Calculated properties

| formula | symmetry | case | theory | remark | result |
|---|---|---|---|---|---|
| the reaction cyclo[C(CH2CH3)(SiH3)CHCHCHCH]* → (EtCp)* + SiH3* on Ni-terminated δ-Ni2Si(100) (axes b < a < c) | - | - | r2SCAN+rVV10//rev-vdW-DF2 | not checked against measurements | ΔE_rxn (species adsorbed separately) -0.77 eV |
| aqueous conversion of [MoO2(C3H3O4)(OH)(H2O)] (distorted octahedral, singlet, ligand bound by 2 carboxyl O, protonated at carboxyl O) to [MoO2(C3H3O4)(OH)(H2O)2] (octahedral, singlet, ligand bound by 1 carboxyl O, protonated at carboxyl O) | - | balanced by liquid water; ligand, in any protonation state: malonate | LC-ωPBE-D3(BJ)/SMD//B3LYP-D4 with no outer waters | not checked against measurements | ΔG°(25 °C) 0.8 kJ/mol |
| ferroelectric orthorhombic HfO2 | - | carbon diffusing interstitially, path: the lowest for long-range travel along one line, charge -2 | DFT-PBEsol | not checked against measurements | migration energy 1.04 eV |
| reaction Rh(acac)(cod)* + O* → Rh(cyclo[CH2CH2CHCHCH2CHCHCH])(acac)* + OH* on Rh(111) | - | acac: acetylacetonate, cod: 1,5-cyclooctadiene | harmonic transition-state theory on r2SCAN+rVV10//rev-vdW-DF2 | the same calculation in rev-vdW-DF2 missed its lab check on barriers; the slab's lower magnetic state isn't used | log10 of the forward rate constant in s⁻¹ at 200 °C, per site at unit coverages -3.0; log10 of the forward rate constant in s⁻¹ at 300 °C, per site at unit coverages -0.2; log10 of the forward rate constant in s⁻¹ at 400 °C, per site at unit coverages 1.9; log10 of the reverse rate coefficient in s⁻¹ per surface site at 300 °C, for unit coverages of the reacting species -2.4 |
| TiCl4 adsorbed on Si0.5Ge0.5(100) terminated by OH at every dimer Si and H at every dimer Ge, on alternating sides of the row | - | coverage 0.82 per nm², intact | r2SCAN+rVV10 | one random arrangement of the alloy | total Bader charge summed over the adsorbate atoms, net of nuclear charge -0.09 e; ΔE_vac on adsorption 0.68 eV |
| a (100) superlattice of rutile TiO2 and SiO2 | - | 1 and 1 cation planes in turn, stress-free, space group Cmmm, the ideal rutile cell's axes | DFT (LDA) | the same calculation in r2SCAN+rVV10 missed its lab check; undoped rutile TiO2 comes out much too soft | soft phonon frequency for polarization along a 268 cm^-1; soft-mode frequency (E ∥ b) 268 cm^-1; soft phonon frequency for polarization along c 104 cm^-1; Δε_soft/ε_ion along a 0.55; relative contribution of the soft mode to the lattice dielectric constant along b 0.55; soft-mode share of the c-axis lattice permittivity 0.94 |
| vacancy-compensated Zn-doped Pca2₁ ZrO2, Zn on 9.38% of cation sites and vacancies on 4.69% of O sites | - | stress-free, one quasi-random Zr29Zn3O61 cell | DFT (LDA) | not checked against measurements | one third of the trace of the optical dielectric tensor 5.34 |
| zinc-blende BP | F-43m | O on P's site, neutral, 1 unpaired electron | r2SCAN + T-matrix and Boltzmann transport | this method missed its lab check; leaves out scattering by the defect's spin or reorientation | lattice thermal conductivity at room temperature for a defect concentration of 1 × 10¹⁷ cm⁻³ 472 W/(m K); lattice thermal conductivity κ_L (300 K, 1e18 defects/cm³) 466 W/(m K); 300 K lattice thermal conductivity at a defect density of 1E19 cm-3 416 W/(m K); κ_ph (T = 300 K, N_def = 1 × 10²⁰ cm⁻³) 241 W/(m K); lattice part of the thermal conductivity at room temperature with 1 × 10²¹ defects per cm³ 84.8 W/(m K) |
| dissociation of adsorbed CH3N(CH3)CH2CH2NCH3 into adsorbed CH3NCH2CHN(CH3)CH3 and H on the Ni/Si-terminated NiSi(111) surface | - | - | harmonic transition-state theory on rev-vdW-DF2 | this method missed its lab check on barriers | log10 of the forward rate constant in s⁻¹ at 200 °C 0.6; log10 of the forward rate constant in s⁻¹ at 300 °C 2.7; log10 of the forward rate constant in s⁻¹ at 400 °C 4.2; log10 of the reverse rate coefficient in s⁻¹ per surface site at 300 °C, for unit coverages of the reacting species -1.6 |
| clean (110) facet of W | - | (cyclopentadienyl)tris(dimethylamido)hafnium adsorbed on a full inhibitor layer of trimethoxy(propyl)silane (bound by Si(nPr)(OMe)3 → SiC5H13O2* + CH2O* + ½ H2; 2.0 per nm²), 1.48 nm² cell | rev-vdW-DF2//r2SCAN+rVV10 | not checked against measurements | molecular adsorption energy, E(surface + molecule) − E(surface) − E(molecule) -0.82 eV |
| vacancy-compensated Ga-doped Pca2₁ Hf0.5Zr0.5O2, Ga on 6.25% of cation sites and vacancies on 1.56% of O sites | - | stress-free, one quasi-random Hf15Zr15Ga2O63 cell, lowest unconstrained path found for polarization reversal in 32 formula units | r2SCAN+rVV10 | not checked against measurements | energy barrier for polarization reversal 30.1 meV per formula unit |
| Bi_6/h-BN monolayer | - | lowest form found, unreacted with the surface | rev-vdW-DF2 | the same calculation in r2SCAN+rVV10 missed its lab check | cluster binding energy per atom vs. separated adatoms on the surface (positive = bound) 2.14 eV; energy required to detach a single atom from the cluster onto the bare surface as an isolated adatom 2.65 eV; energy released per atom on forming the adsorbed cluster from free gas-phase atoms (positive if exothermic) 2.32 eV; fragmentation energy, N → 4 + 2 atoms, both fragments adsorbed 1.20 eV; fragmentation energy, N → 3 + 3 atoms, both fragments adsorbed 2.57 eV |
| Co(0001) with an adatom | - | reaction Co(CO)4* → Co(CO)4(g) at the added Co atom (originally bonded to 3 Co), 1.31 nm² cell | RPBE//r2SCAN+rVV10 | not checked against measurements; a state may be metastable | desorption energy of the etching product 1.27 eV |
| Ru | P6_3/mmc, no. 194 | free-standing 1.35 nm thick (11-20) film, 10 atomic layers | RPBE on rescaled r2SCAN geometries | this method missed its lab check on elements' work functions | Φ 4.24 eV |
| clean (110)-oriented RuAl surface | - | C atom (in C14H17Ru; bonded to 3 H and C; one of 2 alike) of reacted Ru(EtCp)2 (split into C14H17Ru (on Al and Ru) and H (on Ru)), coverage 1.00 per nm² | r2SCAN ΔSCF on r2SCAN+rVV10 geometries | not checked against measurements; other products may be lower; the hole is probably overscreened in this small cell | core-level C 1s binding-energy shift (relative to C bonded to 3 H and C in gaseous Ru(EtCp)2, after adding the adsorbate-free surface's work function) -0.35 eV; final-state (screening) part of the C 1s shift (relative to C bonded to 3 H and C in gaseous Ru(EtCp)2, after adding the adsorbate-free surface's work function) -1.65 eV |
| an isolated pair of neutral As and Nb atoms | - | lowest electronic state found, positive if the Nb end is positive | scalar-relativistic r2SCAN | - | dipole moment at a separation of 1.3 Å -1.39 D; dipole moment at a separation of 1.4 Å -0.52 D; dipole moment at a separation of 1.5 Å 0.22 D; dipole moment at a separation of 1.6 Å 1.44 D; dipole moment at a separation of 1.8 Å 2.67 D; dipole moment at a separation of 2 Å 3.51 D |
| hydroxylated m-ZrO2(-111), bridging OH coverage 4.5 nm⁻² | - | HfCl4 adsorbed on a full inhibitor layer of butanethiol (bound by BuSH + OH* → C4H9S* + H2O; 3.0 per nm²), 1.33 nm² cell | transition-state theory on rev-vdW-DF2//r2SCAN+rVV10 | not checked against measurements; with estimated vibrations | activation energy of non-dissociative desorption at 250 °C (Arrhenius) 2.05 eV; lg(k_des/s⁻¹), molecular desorption, T = 150 °C -7.2; lg(k_des/s⁻¹), molecular desorption, T = 250 °C -2.5; lg(k_des/s⁻¹), molecular desorption, T = 350 °C 0.7 |
| β-Si3N4 | P63/m | Mg on Si's site next to a vacancy of N, charge -2, spin 1/2, on the N site with 3 Si at a mean 1.73 Å, about Cs symmetry, nucleus: Mg with 3 N at 1.99 to 2.00 Å, part of the defect, 2.72 Å from the atom with the most spin | DD-PBE0 on HSE06 geometries | - | e²qQ/h for ²⁵Mg 3.13 MHz; ∫(ρ↑ − ρ↓) dV over the atom's Voronoi cell 0.082 electrons |
| gaseous AlCl2(NHMe) | - | name: dichloro(methylamido)aluminium | ωB97M-V//ωB97X-D3(BJ) | - | cation energy change on optimisation from the neutral molecule's geometry -0.49 eV |
| isolated K atom on defective free-standing ML 1H-NbS2 (one V_S, upper S sublayer) | - | where it lands from above | rev-vdW-DF2 | - | Q_B(K) 0.88 e; atomic moment of potassium by Hirshfeld analysis 0.00 μB; total magnetic moment 0 μB; shortest K-S distance 3.53 Å; shortest K-Nb distance 3.91 Å |
| AlH(N(CH3)2)2 adsorbed on Al/Sc-terminated Al3Sc(111) | - | - | rev-vdW-DF2 | - | d_min(Al_ads-Al_surf) 2.72 Å; nearest surface Sc distance from adsorbate Al 2.85 Å; nearest surface Al distance from adsorbate N 2.08 Å; nearest surface Sc distance from adsorbate H 2.04 Å; d_max(Al-N) within the adsorbate 1.95 Å; d_max(C-N) within the adsorbate 1.48 Å |
| InGaZnO4 with an amorphous structure | - | Ga atom (neighbours O at 1.83, 1.83, 1.84 and 1.89 Å; nearest metal Zn at 2.94 Å; 2.18 Å from the defect) at an O vacancy (charge +2; the missing O was bonded to 3 In and 1 Ga; nearest metals Ga at 2.2 Å, In at 2.2 Å, In at 2.3 Å, In at 2.6 Å and Ga at 3.4 Å) | HSE06 on r2SCAN geometries | such values missed their lab check; a learned potential made the glass; the sign means little, as η is near 1 | C_Q (e²qQ/h) of ⁷¹Ga -21.3 MHz; asymmetry η_Q of the quadrupole coupling tensor 0.93 |
| adsorbate-free CoSi2(111) cut to expose an intact Si-Co-Si sandwich layer | - | Si atom (in Cl5Si2; bonded to 2 Cl and Si, and to Co of the surface) of reacted Si2Cl6 (split into Cl5Si2 (on Co) and Cl (on Co and Si)), coverage 0.91 per nm² | r2SCAN+rVV10 | other products may be lower | smallest bond length d(Si–Cl) 2.10 Å; maximum Si–Cl bond length 2.12 Å; bond distance R(Si–Si) 2.41 Å; bond length between adsorbate Si and surface Co 2.30 Å; z coordinate relative to the highest non-hydrogen atom of the slab without adsorbate 1.9 Å |
| c-Si | - | arsenic–selenium defect pair (As_Si–Se_Si), net spin 0 μB at charge +1 and 1 μB at charge 0 | DFT-HSE06 | such values missed their lab check | structural relaxation energy of the q = +1 state from the atomic positions of the q = 0 state 0.03 eV; HR factor, q = +1, starting at the q = 0 geometry 1.7; effective phonon energy ħΩ in charge state +1, along the +1/0 configuration coordinate 20 meV; structural relaxation energy of the q = 0 state from the atomic positions of the q = +1 state 0.03 eV; HR factor, q = 0, starting at the q = +1 geometry 1.7; effective phonon energy ħΩ in charge state 0, along the +1/0 configuration coordinate 20 meV |
| [SeO2(OH)]- (solvent: water) | - | trigonal pyramidal, singlet | B3LYP-D4/C-PCM with no outer waters | - | d(Se–O_oxo) 1.672 Å; d(Se–OH) 1.883 Å |
| (101) symmetric tilt grain boundary about the [010] axis in θ-CuAl2, with Ni replacing Al | - | 4.34 solute atoms per nm² | LAK + Landauer transport | the same calculation in r2SCAN missed its lab check on pure metals' clean boundaries; a lower structure of the clean boundary exists; the functionals differ widely on the added resistance; may not be converged | additional specific resistance due to the solute 0.060 fΩ m²; specific resistance 0.736 fΩ m²; electron reflection coefficient R (mean) 41.3 %; area-normalised Landauer conductance, G/A 0.5613 ×10¹⁵ S/m² |
| adsorbed HI on a bare α-Al2O3 (0001) surface | - | coverage 0.73 per nm², intact | RPBE-D3//r2SCAN+rVV10 | not checked against measurements; at best metastable, as a reacted form is lower in r2SCAN+rVV10 | adsorption energy (negative if bound) -0.50 eV |
| wurtzite Ga0.75Sc0.25N with Y on 4.17% of the cation sites | - | stress-free, one quasi-random Ga34Sc12Y2N48 cell, uniform polarization reversal through the layered hexagonal structure | DFT-r2SCAN | - | ferroelectric polarization P_s along c, half of the total reversal 2P_s 117.3 μC/cm2 |
| α-cristobalite SiO2(101) with 4.9 single silanols per nm² | - | F atom (bonded to Ta; F-Ta 1.87 Å; one of 4 alike) of intact adsorbed TaF5, coverage 0.61 per nm² | PBEsol ΔSCF on r2SCAN+rVV10 geometries | its lab check passed, but had no case like this | F 1s core-level binding energy (CLBE, from the surface's pre-adsorption vacuum level, aligned to one measured peak) 691.54 eV |
| TiSi2 | Cmcm, no. 63 | fluorine in an interstitial position (F_i), under 1 bar each of HF and H2, if no compound forms | DFT-r2SCAN | not checked against measurements | log10 of the equilibrium concentration of dissolved F in atoms per host atom at 100 °C -47.0; log10 of the equilibrium concentration of dissolved F in atoms per host atom at 400 °C -28.1; log10 of the equilibrium concentration of dissolved F in atoms per host atom at 800 °C -19.2 |
| breaking of the silicon-silicon bond in SiH2F-SiH3 (a molecular model of silicon) by HF under aqueous conditions | - | 3 further explicit waters, etchant at 1 mol/L, associative path | r2SCAN-D4/SMD//B3LYP-D4 | this method missed its lab check; the change with temperature is unreliable | log10 of the Eyring rate constant per bond (s⁻¹) at 80 °C and 1 M etchant 0.0 |
| Ta at the coincidence interface of Rh(111) with Al-terminated α-Al2O3(0001) | - | one solute atom per 0.75 nm², matched at 3:1 surface cells, rotated by 30°, Al2O3 strained by -2.2% and -2.2% | DFT-PBEsol | not checked against measurements; an idealized interface, with no sites tried inside the Al2O3; the cell's two interfaces act on each other across the thin layer | segregation energy at the most stable site, relative to a substitutional site in bulk Rh (negative = favorable segregation) -0.35 eV |